Simulation summary

compound  symmetry  system  method  remark  result  lab value
rhombohedral Al₃InO₆  R3  neutral O vacancy (4-fold site), 40-atom host supercell, chemical potentials taken from the elemental phases  RPBE  doubtful: it includes the strain energy of another functional's geometry  ΔE_f 4.0 eV  -
SnSi2  I-4m2  (100) surface, 8.3 Å film, hydrogen-capped  SCAN  -  electron affinity 3.7 eV  -
wurtzite cadmium telluride  P6₃mc  (101̄0)-oriented surface, 12.1 Å thin film  DFT (PBE)  -  surface energy σ 0.2 J/m^2  -
monoclinic magnesium metagermanate  C2/m  (001)-oriented surface, 22.9 Å thin film  DFT (r2SCAN)  -  valence band maximum below the vacuum level 6.6 eV  -
Cu₂WP₂Cl₂  -  neutral P vacancy in a sheet, calculated in a cell of 28 atoms  DFT (PBE)  -  total magnetization of the cell 0.998 μB; largest atomic spin magnetic moment 0.534 μB  -
Na2ClBr  R-3m  neutral Na interstitial, 28-atom cell, from the pure elements  PET-OMat-S (machine-learned potential)  -  ΔE_f 1.6 eV  -
Mo2TeS3  Cm  -  PET-OMat-S+D3(BJ) (machine-learned potential)  -  B_0 60 GPa  -
monoclinic LaYTa₂O₈  C2  -  MACE-MPA-0+D3(BJ) (machine-learned potential)  -  formation enthalpy -3.5 eV atom⁻¹  -
InCu3O2  R-3m  (0001) surface, 9.8 Å film  PBE+U+D3(BJ)  -  electron affinity 4.0 eV  -
sodium chloride  -  -  DFT (PBE)  -  theoretical largest eigenvalue gap in the neighborhood of the Fermi level 4.982 eV; theoretical highest occupied to lowest unoccupied eigenvalue gap 4.982 eV  band gap = 8.6 eV (298 K)
α-bismuth telluride  -  atomically thin sheet, 2 monolayers  r2SCAN+D3(BJ)  -  theoretical E_g^dir 0.879 eV  bulk Bi2Te3 (R-3m): smallest direct gap = 0.18 eV
AuNiPdSn  P3m1  (11-20) surface, 6.0 Å film  WC  doubtful: it includes the strain energy of another functional's geometry  surface energy σ 1.1 J/m^2  -
trigonal SnSi₃C₂Ge₂  P3m1  Sb atom occupying a Sn lattice site, 1 of 4 replaced  DFT (PBEsol)  -  near-Fermi-level density of states (DOS, window half-width ≈ 0.4 eV) 0.188 states/eV per atom  -
hexagonal In₂SeS  P6₃mc  atomically thin sheet, 3 monolayers  PBE+D3(BJ)  -  ⟨d_NN⟩ 2.598 Å; thickness d from the bottommost to the topmost atom 21.75 Å; average interlayer spacing 8.235 Å  -
orthorhombic YScInN₃  Imm2  (100)-oriented surface, 10.0 Å thin film  PBE0  -  theoretical E_g^dir 1.453 eV  -
SnSi5C6  P3m1  Ga substituting for Si (site 1 of 5), 1 in 15  MACE-MPA-0 (machine-learned potential)  -  substitution energy E_sub 1.3 eV  -
MgCdF4  Cmmm  neutral Mg vacancy, under +1.5% of biaxial strain in the (010) plane ({110} on the underlying tetragonal axes), 24-atom cell, from the pure elements  DFT (PBEsol)  -  ΔE_f 11.9 eV  -
monoclinic Ag₂Cu₃Al₅  C2/m  -  PW91  -  near-Fermi-level density of states (DOS, window half-width ≈ 0.4 eV) 0.227 states/eV per atom  -
orthorhombic Zn₂SeTe  Pmn2₁  (100)-oriented surface, 8.3 Å thin film  HSE06@PBE  -  theoretical E_g 3.0 eV  bulk ZnSe0.5Te0.5 (alloy, F-43m): band gap = 2.12 eV
monoclinic WMoS₂Se₂  Cm  -  r2SCAN+D3(BJ)  -  mean atomic volume 19 Å^3/atom  -
trigonal GeSi₃C₃Sn  P3m1  In atom occupying a Ge lattice site, 1 of 4 replaced  SevenNet-0 (machine-learned potential)  -  substitution energy E_sub 0.2 eV  -
tin monoxide  -  atomically thin sheet  BLYP  -  electron affinity 2.5 eV  -
orthorhombic SnSiO₄  Cmmm  (010)-oriented surface, 6.4 Å thin film  DFT-LDA  -  electron affinity 6.0 eV  -
RuNiSi₂  -  thin (110)-oriented layer, ~8 Å thick, outermost Ru replaced by V  DFT (PBEsol)  -  near-Fermi-level density of states (DOS, window half-width ≈ 0.2 eV) 0.493 states/eV per atom; spin polarization P close to the Fermi level 7.12 %; largest atomic spin magnetic moment 1.311 μB  -